When tetragonal FeCoNi (space group I4mm, #107) ((100) plane strained biaxially by -2%) is calculated with SevenNet-0 (machine-learned potential), the mean atomic volume is 11 Å3/atom.
When orthorhombic TiV$_2$Si$_6$ (space group C222, #21) is calculated with PBEsol, the mean atomic volume is 13 Å3/atom.
We ran PBEsol on O₆RuSnSr₂ (space group C2/m) (-1% uniaxial strain parallel to [100]) and found that its mean atomic volume is 13 Å3/atom.
When ZnCdAl (space group P4mm) is calculated with PBEsol, the mean atomic volume is 18 Å3/atom.